Relaxed structures from a DFT study of interstitial In near the interface of amorphous Al2O3 on amorphous InGa3Zn2O8

They can include metastable forms and reference structures, such as a clean host or a free molecule. Learned potentials proposed many of the starting structures, and made any amorphous part.

A periodic cell (Al52Ga30In11O158Zn20, charge +3), relaxed in r2SCAN:
271
Lattice="11 0 0 0 11 0 0 0 25.3497" pbc="T T T"
Ga 8.335 3.808 0.206
O 7.814 9.35 0.195
In 2.526 3.865 0.338
O 0.273 9.87 0.288
Zn 7.274 0.226 0.559
Zn 3.63 0.661 0.625
Ga 5.557 5.179 0.943
O 5.698 7.159 0.858
Ga 9.539 9.07 0.893
Ga 3.305 7.245 1.001
O 3.686 5.417 1.128
O 5.823 3.161 1.198
O 8.847 5.403 1.162
In 10.866 6.136 1.18
O 1.435 7.658 1.216
O 3.025 2.295 1.613
O 9.018 2.795 1.621
O 0.397 0.976 1.707
Zn 10.964 2.859 1.667
O 3.27 10.198 1.8
Zn 1.467 9.627 1.874
O 6.293 0.37 2.221
O 8.974 10.441 2.15
O 9.846 7.74 2.3
O 0.622 4.509 2.433
Ga 6.169 2.126 2.633
Zn 8.249 6.449 2.728
O 3.85 7.814 2.716
O 6.014 5.454 2.789
Ga 10.328 0.266 3.011
Ga 5.588 7.283 3.074
O 7.231 8.019 3.143
Zn 8.705 3.807 3.174
Ga 2.968 2.002 3.37
Ga 3.827 9.955 3.5
In 7.3 10.024 3.495
O 0.407 9.771 3.597
O 4.735 2.532 3.869
Zn 4.78 4.61 3.939
Ga 10.656 8.056 3.922
O 7.398 2.509 3.964
Ga 1.253 4.87 4.113
O 2.766 0.422 4.211
O 10.117 1.657 4.227
O 0.941 6.75 4.163
O 8.763 5.312 4.282
Zn 2.862 7.161 4.335
O 5.408 9.888 4.418
O 1.921 3.023 4.485
O 3.102 5.223 4.713
O 5.124 7.25 5.007
O 2.972 8.961 5.024
O 8.598 10.684 5.029
Ga 8.414 1.552 5.207
Zn 1.58 10.28 5.187
Zn 0.584 1.978 5.294
Ga 5.535 2.474 5.584
O 5.897 4.287 5.638
O 9.878 7.944 5.567
Ga 4.664 8.875 5.909
O 0.625 4.676 5.983
In 7.79 5.119 6.104
O 6.75 1.255 6.187
Zn 4.886 6.013 6.394
Zn 10.934 6.534 6.436
O 8.842 2.9 6.502
In 2.595 3.91 6.532
In 9.181 9.536 6.715
O 0.473 10.17 6.705
O 4.078 2.394 6.772
O 4.591 10.464 6.982
O 0.833 2.397 7.174
Ga 10.379 3.795 7.172
O 9.464 5.476 7.345
O 7.197 9.233 7.341
Ga 6.355 10.848 7.345
O 1.435 7.092 7.544
O 6.485 6.076 7.562
O 3.821 5.101 7.723
O 4.316 8.012 7.664
Zn 0.197 0.697 7.837
Ga 0.94 8.769 7.947
O 9.198 0.341 8.138
Ga 4.555 1.894 8.463
O 10.154 8.769 8.506
In 8.075 2.228 8.578
Ga 3.929 9.739 8.61
Zn 3.029 6.696 8.703
O 6.255 1.104 8.755
In 6.26 7.814 8.792
Ga 5.545 4.842 8.893
O 9.938 3.402 8.987
O 2.152 9.516 9.031
O 7.244 4.071 9.059
Zn 8.819 5.281 9.259
O 3.712 0.589 9.351
O 4.65 3.295 9.661
O 5.46 9.519 9.685
O 0.342 0.653 9.824
O 1.897 4.277 9.846
O 4.933 6.302 9.888
O 7.896 7.119 9.923
Ga 9.555 7.915 9.999
Ga 9.587 10.974 10.002
In 0.535 2.744 10.102
O 10.28 6.286 10.308
Zn 2.175 0.045 10.418
O 8.462 1.327 10.525
Zn 5.452 0.197 10.579
O 2.454 7.056 10.767
Ga 3.274 3.452 10.851
O 9.661 9.469 11.078
In 0.958 5.616 11.232
O 2.176 1.96 11.344
O 3.215 9.873 11.535
Ga 4.287 6.522 11.678
Zn 7.69 6.342 11.784
O 10.89 3.693 11.909
In 9.059 2.651 11.96
O 3.598 4.761 12.086
Ga 2.258 8.453 12.06
O 5.078 1.106 12.191
O 8.095 4.514 12.187
O 5.955 7.046 12.321
O 10.34 1.114 12.881
Ga 1.188 1.387 12.898
Ga 9.789 9.079 12.933
O 8.361 7.903 13.006
O 0.587 8.332 12.974
O 3.483 7.551 13.133
Zn 4.1 10.571 13.147
O 0.721 5.668 13.303
Ga 6.089 1.919 13.44
Ga 6.59 8.275 13.553
O 2.051 10.957 13.573
O 7.95 2.072 13.685
O 5.96 3.72 13.741
Al 0.153 4.098 13.838
Zn 4.104 4.24 13.822
O 6.14 10.073 13.797
Al 7.749 4.172 13.894
O 1.35 2.803 13.978
Al 0.711 7.094 14.3
O 9.501 4.018 14.527
O 9.681 10.041 14.484
Ga 9.439 0.948 14.642
O 7.455 5.676 14.818
Al 3.738 7.546 14.953
O 4.177 5.752 15.101
O 5.761 7.653 15.148
O 3.468 9.405 15.132
O 5.444 1.406 15.16
O 2.062 6.882 15.347
O 10.306 7.319 15.297
Al 2.033 10.501 15.256
Al 6.391 10.899 15.366
O 3.262 3.482 15.521
Al 5.851 5.836 15.701
Al 8.753 6.544 15.745
Al 1.484 2.57 15.799
O 0.788 4.337 15.78
O 8.015 0.381 15.905
O 10.548 1.94 15.874
Al 2.497 5.181 15.876
Al 9.964 9.018 16.013
O 2.3 1.024 16.056
O 8.284 8.261 16.124
O 0.696 9.662 16.064
Al 4.763 2.76 16.206
Al 9.828 3.6 16.367
O 5.823 4.167 16.523
O 5.772 9.831 16.591
Al 6.641 8.255 16.792
Al 4.115 9.402 16.841
O 8.128 2.892 16.921
O 9.016 5.209 16.905
O 4.033 7.679 17.015
O 6.719 6.417 17.219
Al 7.361 4.434 17.383
Al 8 1.238 17.477
O 2.603 5.318 17.617
O 2.897 10.252 17.634
O 4.338 1.998 17.692
O 1.585 2.629 17.764
Al 1.165 9.649 17.81
Al 2.714 1.089 17.932
O 10.236 9.147 18.096
O 10.361 3.505 18.186
Al 2.887 6.986 18.17
O 6.579 0.657 18.341
O 1.446 7.988 18.272
Al 1.269 4.359 18.406
O 9.415 0.848 18.462
Al 10.966 1.846 18.538
O 6.928 8.567 18.516
O 0.948 0.259 18.577
O 0.193 5.749 18.611
Al 9.537 5.071 18.976
Al 7.323 6.859 18.971
Al 10.813 7.451 18.989
O 7.589 4.794 19.099
O 9.068 6.881 19.099
Al 5.183 1.589 19.225
Al 9.516 10.288 19.339
Al 6.438 10.096 19.415
O 4.764 9.374 19.607
O 3.435 0.966 19.682
O 3.534 6.805 19.779
O 6.028 2.925 20.142
O 1.984 4.258 20.095
O 6.037 6.461 20.125
O 0.534 1.932 20.247
O 8.033 10.144 20.235
Al 1.059 0.18 20.471
Al 6.219 4.71 20.532
O 5.757 0.471 20.628
Al 4.966 7.859 20.623
O 2.17 9.754 20.588
O 9.87 4.698 20.689
O 0.248 7.501 20.706
Al 3.844 10.493 20.665
O 10.518 10.336 20.757
Al 3.028 5.515 20.854
Al 1.395 3.033 21.254
O 4.459 4.628 21.427
Al 6.658 1.812 21.471
Al 1.795 8.159 21.537
Al 0.126 5.821 21.559
O 6.294 8.66 21.59
O 3.663 8.187 21.893
Al 7.696 9.586 21.884
O 8.334 2.338 21.957
O 7.256 4.874 22.033
O 1.878 6.266 21.951
Al 8.939 4.2 22.141
O 2.773 2.435 22.247
O 1.076 0.42 22.267
O 0.523 3.996 22.404
O 3.989 10.915 22.483
Al 4.221 3.364 22.644
Al 10.701 10.178 22.574
O 9.176 9.046 22.7
O 5.706 2.428 22.84
O 9.857 6.003 22.795
O 7.197 0.096 22.858
Al 2.558 0.81 23.028
O 0.889 8.839 23.041
Al 6.626 5.746 23.444
Al 8.547 1.37 23.457
Al 9.292 7.46 23.52
Al 4.238 7.903 23.505
Al 5.464 10.759 23.484
O 5.063 6.401 23.564
O 10.036 0.466 23.877
O 9.322 3.715 23.932
O 7.631 7.092 24.021
Al 0.077 3.954 24.061
O 5.415 9.118 24.171
O 4.119 3.438 24.41
O 2.173 0.524 24.688
Al 5.783 2.59 24.743
O 2.908 7.998 24.67
O 6.675 4.534 24.797
Al 1.079 8.375 24.774
O 5.267 0.804 24.918
O 7.595 1.927 24.862
O 0.949 5.147 25.018
O 10.293 7.691 24.977
O 0.599 2.591 25.069
Al 6.617 8.145 25.057
Al 0.457 0.729 25.201

A periodic cell (Al52Ga30In11O158Zn20, charge +3), relaxed in HSE06:
271
Lattice="11 0 0 0 11 0 0 0 25.3497" pbc="T T T"
Ga 8.325 3.845 0.2
O 7.813 9.341 0.194
In 2.533 3.843 0.309
O 0.292 9.872 0.292
Zn 7.209 0.206 0.502
Zn 3.616 0.657 0.627
O 5.606 7.166 0.721
Ga 5.54 5.193 0.914
Ga 9.549 9.071 0.888
Ga 3.396 7.249 0.95
O 3.678 5.398 1.08
O 8.863 5.449 1.098
O 5.838 3.165 1.187
In 10.891 6.147 1.164
O 1.482 7.645 1.171
O 3.02 2.3 1.618
O 8.972 2.854 1.644
Zn 10.925 2.884 1.646
O 0.37 1.004 1.69
O 3.29 10.198 1.827
Zn 1.501 9.575 1.862
O 6.326 0.379 2.21
O 9.013 10.405 2.175
O 9.875 7.738 2.303
O 0.567 4.532 2.45
Ga 6.177 2.124 2.62
O 5.989 5.489 2.748
Zn 8.254 6.46 2.677
O 3.869 7.778 2.704
Ga 10.36 0.262 3.005
O 7.21 8.033 3.038
Zn 8.656 3.807 3.228
Ga 5.583 7.291 3.16
Ga 2.962 2.016 3.38
Ga 3.846 10.003 3.529
In 7.319 10.021 3.461
O 0.44 9.768 3.591
O 4.745 2.537 3.854
Zn 4.777 4.602 3.907
Ga 10.66 8.072 3.93
O 7.367 2.47 4.012
Ga 1.24 4.878 4.112
O 2.773 0.439 4.23
O 0.935 6.764 4.184
O 10.123 1.599 4.264
O 8.702 5.351 4.276
Zn 2.851 7.177 4.304
O 5.443 9.887 4.398
O 1.889 3.034 4.466
O 3.103 5.236 4.7
O 5.19 7.263 5.047
O 3.038 8.961 5.02
O 8.531 10.674 5.048
Zn 1.594 10.221 5.18
Ga 8.425 1.532 5.252
Zn 0.558 2.002 5.348
Ga 5.597 2.496 5.56
O 5.918 4.319 5.594
O 9.96 8.054 5.616
Ga 4.742 8.896 5.916
O 0.602 4.691 5.972
In 7.782 5.141 6.115
O 6.787 1.326 6.322
Zn 4.877 5.991 6.395
Zn 10.93 6.544 6.442
O 8.889 2.913 6.485
In 2.591 3.917 6.511
O 4.129 2.462 6.721
In 9.136 9.588 6.746
O 0.646 10.301 6.812
O 4.659 10.473 6.991
O 0.975 2.468 7.185
Ga 10.395 3.801 7.189
O 9.448 5.485 7.337
O 7.128 9.161 7.295
Ga 6.43 10.852 7.442
O 6.458 6.056 7.584
O 1.368 7.131 7.6
O 3.776 5.12 7.724
O 4.303 8.03 7.675
Zn 1.384 0.698 7.95
Ga 0.909 8.818 7.986
O 8.809 0.252 8.116
Ga 4.474 1.899 8.424
In 8.05 2.227 8.562
O 10.129 8.911 8.566
Ga 3.903 9.742 8.564
Zn 2.987 6.72 8.709
O 6.122 1.113 8.844
In 6.215 7.814 8.794
O 3.163 0.73 8.864
Ga 5.503 4.832 8.9
O 9.922 3.405 8.973
O 7.204 4.046 9.048
O 2.176 9.419 9.121
Zn 8.783 5.284 9.239
O 4.568 3.28 9.641
O 0.362 0.638 9.725
O 5.427 9.61 9.653
Ga 9.626 10.931 9.797
O 1.819 4.249 9.896
O 4.92 6.302 9.899
O 7.859 7.147 9.916
Ga 9.509 7.952 10.016
In 0.478 2.694 10.11
O 10.233 6.319 10.293
Zn 2.241 0.044 10.505
O 8.515 1.298 10.486
Zn 5.817 0.197 10.628
O 2.428 7.006 10.807
Ga 3.217 3.458 10.856
O 9.638 9.509 11.065
In 0.879 5.608 11.224
O 2.169 1.924 11.361
O 3.238 9.841 11.564
Ga 4.28 6.492 11.698
Zn 7.685 6.324 11.791
O 10.857 3.654 11.91
In 9.047 2.59 11.969
O 3.638 4.724 12.093
Ga 2.261 8.42 12.071
O 5.186 1.042 12.174
O 8.098 4.481 12.19
O 5.951 7.029 12.333
O 10.357 1.104 12.928
Ga 1.197 1.365 12.944
Ga 9.783 9.095 12.909
O 8.359 7.908 12.987
O 0.58 8.319 12.968
O 3.492 7.537 13.147
Zn 4.141 10.528 13.162
O 0.674 5.649 13.289
Ga 6.107 1.894 13.471
Ga 6.599 8.241 13.575
O 2.094 10.951 13.608
O 7.962 2.031 13.69
O 5.98 3.689 13.764
Al 0.137 4.075 13.843
Zn 4.13 4.232 13.839
O 6.146 10.039 13.823
Al 7.759 4.162 13.897
O 1.355 2.806 13.984
Al 0.697 7.073 14.291
O 9.493 3.996 14.544
O 9.668 10.022 14.483
Ga 9.441 0.929 14.665
O 7.462 5.661 14.827
Al 3.737 7.532 14.975
O 4.183 5.74 15.116
O 5.44 1.379 15.169
O 5.775 7.629 15.17
O 3.49 9.38 15.162
O 2.056 6.85 15.326
O 10.3 7.297 15.297
Al 2.069 10.483 15.298
Al 6.389 10.87 15.392
O 3.269 3.472 15.527
Al 5.857 5.821 15.717
Al 1.478 2.568 15.807
O 0.789 4.325 15.781
Al 8.751 6.524 15.768
O 8.008 0.37 15.919
O 10.55 1.933 15.886
Al 2.496 5.162 15.877
Al 9.97 8.996 15.994
O 2.296 1.03 16.061
O 8.295 8.241 16.145
O 0.692 9.648 16.059
Al 4.761 2.742 16.218
Al 9.82 3.578 16.379
O 5.827 4.148 16.531
O 5.779 9.797 16.612
Al 6.657 8.234 16.816
O 8.128 2.872 16.945
O 9.015 5.186 16.918
Al 4.127 9.369 16.896
O 4.016 7.646 17.019
O 6.731 6.394 17.228
Al 7.363 4.414 17.392
Al 7.986 1.216 17.499
O 2.586 5.3 17.615
O 2.866 10.244 17.59
O 4.342 1.974 17.698
O 1.584 2.62 17.77
Al 1.146 9.634 17.807
Al 2.711 1.078 17.929
O 10.242 9.135 18.103
O 10.371 3.502 18.193
Al 2.863 6.962 18.165
O 1.44 7.978 18.279
O 6.579 0.621 18.367
O 9.429 0.848 18.448
Al 1.252 4.347 18.404
Al 10.973 1.838 18.529
O 6.92 8.523 18.545
O 0.941 0.246 18.577
O 0.19 5.744 18.615
Al 9.54 5.064 18.978
Al 7.323 6.822 18.988
Al 10.806 7.443 18.996
O 7.586 4.779 19.107
O 9.066 6.863 19.104
Al 5.191 1.54 19.224
Al 9.542 10.3 19.328
O 4.706 9.362 19.522
Al 6.431 10.018 19.505
O 3.428 0.937 19.672
O 3.535 6.777 19.762
O 6.038 2.885 20.144
O 1.97 4.257 20.094
O 6.03 6.432 20.138
O 0.537 1.925 20.24
O 8.068 10.191 20.222
Al 1.06 0.176 20.465
Al 6.212 4.675 20.533
O 5.736 0.436 20.642
Al 4.946 7.845 20.551
O 2.15 9.744 20.58
O 9.872 4.695 20.693
O 0.243 7.485 20.711
Al 3.827 10.459 20.65
Al 3.032 5.497 20.848
O 10.526 10.329 20.756
Al 1.391 3.028 21.247
O 4.453 4.582 21.404
O 6.311 8.764 21.38
Al 6.672 1.774 21.466
Al 1.788 8.155 21.524
Al 0.135 5.809 21.559
O 3.675 8.219 21.841
O 8.341 2.337 21.946
O 1.892 6.269 21.94
Al 7.722 9.615 21.855
O 7.259 4.853 22.026
Al 8.936 4.184 22.13
O 2.763 2.426 22.241
O 1.068 0.418 22.262
O 0.529 3.995 22.399
O 3.968 10.912 22.47
Al 4.227 3.328 22.623
Al 10.704 10.177 22.569
O 9.175 9.045 22.691
O 7.209 0.113 22.83
O 5.703 2.381 22.832
O 9.875 5.992 22.808
Al 2.546 0.805 23.018
O 0.89 8.835 23.033
Al 6.625 5.749 23.414
O 5.073 6.422 23.426
Al 5.463 10.799 23.432
Al 8.567 1.405 23.459
Al 9.308 7.46 23.512
Al 4.249 7.921 23.451
O 10.037 0.467 23.874
O 9.317 3.688 23.923
O 7.631 7.104 23.976
Al 0.07 3.957 24.051
O 5.464 9.132 24.06
O 4.126 3.416 24.388
O 2.942 8.026 24.636
O 2.171 0.537 24.68
Al 5.789 2.581 24.735
O 6.664 4.555 24.782
Al 1.103 8.381 24.764
O 5.271 0.786 24.912
O 7.59 1.931 24.853
O 0.952 5.125 25.021
O 10.302 7.708 24.971
Al 6.616 8.156 25.007
O 0.591 2.594 25.06
Al 0.456 0.732 25.198

A periodic cell (Al52Ga30In11O158Zn20, charge +2, net moment 1 μB), relaxed in HSE06:
271
Lattice="11 0 0 0 11 0 0 0 25.3497" pbc="T T T"
Ga 8.332 3.855 0.189
O 7.815 9.341 0.188
In 2.534 3.844 0.307
O 0.295 9.866 0.279
Zn 7.233 0.215 0.522
Zn 3.621 0.656 0.633
O 5.601 7.153 0.707
Ga 5.54 5.193 0.921
Ga 9.549 9.077 0.887
Ga 3.394 7.247 0.962
O 3.675 5.395 1.086
O 8.855 5.459 1.101
O 5.824 3.172 1.178
In 10.888 6.148 1.176
O 1.478 7.645 1.179
O 3.012 2.3 1.617
O 8.993 2.862 1.613
Zn 10.942 2.873 1.643
O 0.367 0.99 1.683
O 3.286 10.187 1.818
Zn 1.487 9.587 1.866
O 8.998 10.429 2.149
O 6.311 0.389 2.211
O 9.867 7.753 2.304
O 0.562 4.53 2.446
Ga 6.171 2.14 2.617
Zn 8.246 6.477 2.676
O 3.87 7.778 2.712
O 5.98 5.498 2.758
Ga 10.34 0.274 3.011
O 7.195 8.047 3.028
Zn 8.691 3.829 3.2
Ga 5.577 7.295 3.196
Ga 2.95 2.025 3.383
Ga 3.839 9.997 3.524
In 7.307 10.033 3.464
O 0.425 9.779 3.592
O 4.736 2.547 3.849
Zn 4.757 4.608 3.907
Ga 10.653 8.078 3.938
O 7.389 2.515 3.958
Ga 1.221 4.874 4.117
O 2.778 0.437 4.219
O 10.126 1.653 4.235
O 0.925 6.766 4.162
O 8.713 5.372 4.263
Zn 2.834 7.176 4.305
O 5.431 9.873 4.403
O 1.874 3.033 4.471
O 3.087 5.24 4.702
O 3.016 8.961 5.02
O 8.574 10.698 4.996
O 5.173 7.27 5.069
Ga 8.418 1.563 5.202
Zn 1.586 10.242 5.186
Zn 0.564 1.976 5.368
Ga 5.553 2.507 5.569
O 5.911 4.324 5.592
O 9.956 8.058 5.626
Ga 4.705 8.902 5.934
O 0.581 4.706 5.968
In 7.79 5.144 6.1
O 6.762 1.297 6.212
Zn 4.899 5.976 6.402
O 8.844 2.947 6.464
In 2.565 3.947 6.537
Zn 10.921 6.553 6.465
O 4.096 2.479 6.729
In 9.156 9.631 6.725
O 0.629 10.301 6.82
O 4.622 10.489 6.991
O 0.942 2.489 7.221
Ga 10.372 3.798 7.191
O 7.14 9.193 7.262
O 9.445 5.485 7.358
Ga 6.399 10.867 7.377
O 6.476 6.069 7.594
O 1.347 7.143 7.639
O 3.782 5.145 7.737
O 4.312 8.067 7.711
Zn 1.368 0.7 7.964
Ga 0.909 8.838 8.016
O 8.845 0.3 8.082
Ga 4.449 1.926 8.437
In 8.027 2.24 8.512
O 10.116 8.966 8.612
Ga 3.936 9.794 8.624
O 6.126 1.173 8.741
Zn 3.01 6.761 8.701
In 6.235 7.855 8.79
O 3.146 0.755 8.889
Ga 5.506 4.856 8.916
O 9.864 3.368 8.987
O 7.192 4.05 9.101
O 2.19 9.441 9.134
Zn 8.759 5.286 9.246
O 4.568 3.3 9.658
O 5.513 9.691 9.653
O 0.327 0.629 9.764
Ga 9.607 10.876 9.764
O 1.822 4.266 9.898
O 4.925 6.331 9.907
O 7.853 7.152 9.932
In 0.494 2.698 10.047
Ga 9.505 7.951 10.038
O 10.223 6.314 10.3
Zn 2.23 0.059 10.531
O 8.29 1.116 10.512
Zn 6.197 0.3 10.578
O 2.441 7.04 10.813
Ga 3.217 3.468 10.867
O 9.639 9.494 11.102
In 0.905 5.652 11.185
O 2.157 1.953 11.39
O 3.243 9.835 11.558
Ga 4.285 6.503 11.697
O 10.775 3.615 11.832
Zn 7.682 6.299 11.795
In 8.956 2.517 11.876
O 5.288 1.045 12.113
O 3.621 4.744 12.101
Ga 2.265 8.432 12.102
O 8.11 4.457 12.201
O 5.957 7.012 12.348
O 10.329 1.149 12.941
Ga 9.786 9.074 12.931
Ga 1.179 1.409 12.96
O 8.368 7.879 13.015
O 0.588 8.293 12.995
Zn 4.24 10.553 13.04
O 3.496 7.527 13.158
O 0.633 5.611 13.262
Ga 6.099 1.921 13.46
Al 0.008 4.02 13.602
Ga 6.607 8.227 13.58
O 2.08 10.982 13.578
O 7.957 2.08 13.7
O 5.97 3.709 13.773
Zn 4.121 4.253 13.842
O 6.153 10.029 13.814
Al 7.778 4.126 13.91
O 1.268 2.872 14.024
Al 0.688 7.02 14.29
O 9.685 10.023 14.494
O 9.53 4.015 14.563
Ga 9.448 0.939 14.673
O 7.476 5.635 14.837
Al 3.727 7.511 14.981
O 4.196 5.731 15.141
O 5.436 1.378 15.151
O 5.785 7.619 15.171
O 3.46 9.361 15.152
O 2.05 6.79 15.316
O 10.307 7.282 15.308
Al 2.058 10.486 15.253
Al 6.39 10.874 15.377
O 3.265 3.458 15.52
Al 5.872 5.804 15.717
Al 1.447 2.555 15.843
Al 8.755 6.514 15.775
O 8.007 0.376 15.904
O 10.553 1.919 15.908
Al 2.513 5.134 15.927
Al 9.984 8.986 16.002
O 2.29 1.017 16.054
O 0.825 4.288 16.1
O 8.3 8.236 16.139
O 0.707 9.643 16.059
Al 4.763 2.737 16.212
Al 9.887 3.6 16.397
O 5.837 4.133 16.539
O 5.776 9.8 16.594
Al 6.654 8.229 16.801
O 8.154 2.869 16.935
O 9.029 5.183 16.931
Al 4.117 9.376 16.851
O 4.021 7.655 17.013
O 6.741 6.389 17.224
Al 7.382 4.398 17.39
Al 8.008 1.218 17.489
O 2.892 10.24 17.617
O 4.351 1.961 17.691
O 2.663 5.305 17.658
O 1.593 2.556 17.823
Al 1.167 9.627 17.805
Al 2.722 1.062 17.941
O 10.247 9.116 18.092
O 10.362 3.476 18.233
Al 2.894 6.972 18.185
O 6.592 0.62 18.348
Al 1.23 4.344 18.291
O 1.455 7.971 18.275
O 9.43 0.824 18.458
O 6.922 8.528 18.527
O 0.935 0.212 18.603
Al 10.981 1.82 18.563
O 0.182 5.744 18.584
Al 9.546 5.058 18.983
Al 7.328 6.824 18.98
Al 10.815 7.431 18.987
O 7.591 4.773 19.104
O 9.068 6.862 19.115
Al 5.199 1.539 19.223
Al 9.546 10.272 19.331
Al 6.444 10.044 19.455
O 4.747 9.354 19.572
O 3.456 0.925 19.678
O 3.543 6.799 19.79
O 6.045 2.887 20.133
O 1.938 4.263 20.057
O 6.036 6.431 20.127
O 8.063 10.14 20.219
O 0.527 1.891 20.275
Al 1.052 0.148 20.483
Al 6.215 4.677 20.523
O 5.776 0.439 20.633
Al 4.967 7.839 20.599
O 2.158 9.73 20.583
O 9.873 4.693 20.697
O 0.26 7.471 20.7
Al 3.831 10.445 20.662
Al 3.019 5.48 20.817
O 10.518 10.303 20.768
Al 1.388 3.039 21.221
O 4.445 4.571 21.378
Al 6.675 1.785 21.463
Al 1.8 8.137 21.528
O 6.317 8.694 21.485
Al 0.145 5.8 21.557
O 8.342 2.332 21.95
O 1.904 6.255 21.938
O 3.673 8.231 21.865
Al 7.717 9.592 21.865
O 7.258 4.852 22.022
Al 8.937 4.186 22.132
O 2.756 2.421 22.223
O 1.076 0.376 22.279
O 0.538 3.996 22.395
O 3.984 10.922 22.468
Al 4.22 3.328 22.611
Al 10.704 10.153 22.582
O 9.175 9.035 22.702
O 7.212 0.098 22.838
O 5.704 2.393 22.823
O 9.88 5.995 22.803
Al 2.552 0.806 23.017
O 0.887 8.805 23.036
Al 6.623 5.748 23.411
O 5.067 6.409 23.409
Al 5.468 10.787 23.446
Al 8.558 1.382 23.456
Al 9.307 7.451 23.521
Al 4.253 7.913 23.466
O 10.034 0.459 23.874
O 9.322 3.703 23.917
Al 0.076 3.957 24.047
O 7.632 7.094 23.987
O 5.448 9.13 24.096
O 4.118 3.417 24.375
O 2.939 8.009 24.643
O 2.18 0.54 24.68
Al 5.787 2.586 24.728
O 7.589 1.93 24.846
O 6.664 4.551 24.776
Al 1.103 8.366 24.769
O 5.269 0.794 24.909
O 0.596 2.589 25.048
O 0.948 5.125 25.024
O 10.3 7.7 24.979
Al 6.619 8.153 25.015
Al 0.461 0.728 25.193
